Calculated properties

formula, space group, case, theory, "distance from the Ca atom to its nearest neighbour, N (charge 0) [Å]", displacement of the Ca atom from the lattice site (charge 0) [Å], "distance from the Ca atom to its nearest neighbour, N (charge -1) [Å]", displacement of the Ca atom from the lattice site (charge -1) [Å]
ordered In0.125Al0.875N, Cm, "calcium on the aluminum site, alloy with ordered site occupancy, 2a crystallographic site with 4 adjacent nitrogen atoms, 1.91 Å away on average", r²SCAN, 2.22, 0.10, 2.23, 0.04